When the dipolar dissociation (DD) channel e⁻ + VCl3(NCO) → Cl⁻ + [VCl2(NCO)]⁺ + e⁻ (gas phase) is calculated with CCSD(T)//ωB97X-D3(BJ) (remark: not checked against measurements; some of this molecule's thresholds have a large triples correction), the thermochemical threshold Eth(0 K) is 8.48 eV.
When Co(tmeda)Cl2 + OH → Co(CH3N(CH3)CH2CHN(CH3)CH3)Cl2 + H2O in the gas phase (tmeda: tetramethylethylenediamine) is calculated with transition-state theory with Eckart tunneling on PW6B95-D3(BJ)//ωB97X-D3(BJ) (remark: not checked against measurements; spin-contaminated; part of the path wasn't followed, so the barrier may be higher; a far lower saddle may exist), the log10 of the high-pressure-limit rate constant (cm³ molecule⁻¹ s⁻¹) at 100 °C is -12.7, the log10 of the high-pressure-limit rate constant (cm³ molecule⁻¹ s⁻¹) at 200 °C is -12.7, the log10 of the high-pressure-limit rate constant (cm³ molecule⁻¹ s⁻¹) at 300 °C is -12.7 and the log10 of the high-pressure-limit rate constant (cm³ molecule⁻¹ s⁻¹) at 400 °C is -12.6.
We ran hybrid DFT (HSE06) on Ag on Ge's site in α-GeSe in Pnma (remark: may be too deep; less sure for a partly filled d or f shell) and found that its (0/-1) defect level above the top of the valence band is 0.13 eV and its (0/-1) defect level below the bottom of the conduction band is 1.24 eV.
When a zinc adatom on titanium (0001) (unreacted on the surface) is calculated with DFT (PBEsol) (remark: the same calculation in r2SCAN+rVV10 missed its lab check; the program warned about an electronic state; the slab's magnetism may be an artefact), the E_bind vs. free atom (> 0 if bound) is 1.87 eV.
When one impact of a neutral 15 eV Ar atom on clean (100) surface of germanium with buckled dimers in a p(2×2) arrangement (normal incidence, aimed at a point 0.1 Å from the middle of the widest gap between the top atoms, trajectory passing 1.88 Å from a Ge atom 1.6 Å below the top and 0.26 Å from a Ge atom 3.0 Å below the top, slab at 0 K, depth measured down from the host's highest atom, negative above it) is calculated with r²SCAN molecular dynamics (remark: one trajectory, not a mean), the projectile's kinetic energy 49.8 fs into the simulation is 1.60 eV, the projectile's kinetic energy 67.3 fs into the simulation is 1.39 eV, the projectile's kinetic energy 106.3 fs into the simulation is 2.76 eV, the projectile's kinetic energy 124.3 fs into the simulation is 2.91 eV, the projectile's kinetic energy 142.3 fs into the simulation is 3.05 eV and the projectile's kinetic energy 178.3 fs into the simulation is 3.12 eV.
When a defect pair of substitutional Na on the Mg site and substitutional Ti on the Mg site (Na(Mg)–Ti(Mg)) in magnesium oxide (MgO) (charge -1, spin 1, about C2v symmetry, nucleus: Ti with 6 O at 2.13 to 2.20 Å, part of the defect and with the most spin) is calculated with r²SCAN on HSE06 geometries, the spin-up minus spin-down electron count in the atom's Voronoi cell is 1.667 electrons.
When the dissociation step N2(a) → 2 N(a) over Mo(321) with an adlayer of 12.6 NH per nm² (periodic surface cell of 1.11 square nanometres) is calculated with harmonic transition-state theory on optB88-vdW//rev-vdW-DF2 (remark: the same calculation in rev-vdW-DF2 missed its lab check on clean surfaces' barriers; the barrier may be too high, as the path starts above the reactants' lowest state; the layer rearranges into a higher form than its reference, and a lower one may exist), the base-10 logarithm of the forward reaction rate constant in s⁻¹ at 200 °C is 2.5, the base-10 logarithm of the forward reaction rate constant in s⁻¹ at 300 °C is 4.1, the base-10 logarithm of the forward reaction rate constant in s⁻¹ at 400 °C is 5.2 and the log10 of the site-normalized backward rate constant in s⁻¹ at unit coverages, 300 °C is -11.0.
We ran optB88-vdW//rev-vdW-DF2 on the SiH2Cl2* → SiHCl2* + H* elementary reaction on Si-terminated CoSi2 ((111) facet) with 3.4 ethylcyclopentadienyl groups per nm² preadsorbed (periodic surface cell of 1.49 square nanometres) (remark: the same calculation in rev-vdW-DF2 missed its lab check on clean surfaces' barriers; the layer has a lower arrangement that the search missed; the barrier may be too high, as the path starts above the reactants' lowest state; DFT didn't follow the whole path; the clean surface's cell may differ in width; the clean surface's value is doubtful) and found that its ΔEa,app (covered − clean), with gas-phase reference states is 0.20 eV.
When a substitutional S dopant (S(Si)) in silicon (Si) (neutral charge state) is calculated with DFT (PBEsol) (remark: rough, as its electronic state depends on the k-points; the force constants are rough; sensitive to a small gap between the defect's levels), the k_stretch(S–Si) for the 4 nearest Si atoms is 1.1 eV/Å².
We ran r²SCAN ΔSCF on r²SCAN+rVV10 geometries on a W atom (in Cl3W; bonded to 3 Cl, and to 4 W of the surface) of the adsorbed product of the step WCl4* → WCl3* + Cl* (earlier: WCl5 dissociates at its bond to Cl) on bare W(110) (coverage 0.88 per nm²) (remark: its lab check passed, but had no case like this; the product may have lower forms; less sure for a transition metal in a compound) and found that its W 4f7/2 binding energy (referenced to the Fermi level, calibrated to one measured line) is 31.33 eV, its W 4f7/2 BE shift from the substrate signal is -0.06 eV, its initial-state W 4f7/2 chemical shift referenced to the substrate signal is 0.24 eV and its screening component of the substrate-referenced tungsten 4f7/2 binding-energy shift is -0.30 eV.
When diffusion of the pair of substitutional S and a vacancy on Si sites in bulk C54 TiSi2 is calculated with r²SCAN+rVV10 (remark: the same calculation in r2SCAN missed its lab check), the E_mig is 0.91 eV.
We ran DFT (r2SCAN) on a Zn atom (bonded to 4 O at 1.94 to 2.03 Å) in amorphous In-Ga-Zn oxide (In:Ga:Zn = 10:1:1) (defect-free, quenched sample 5) (remark: such values missed their lab check; a learned potential made the glass) and found that its C_Q (e²qQ/h) of ⁶⁷Zn is 19.3 MHz and its quadrupolar asymmetry parameter ηQ is 0.73.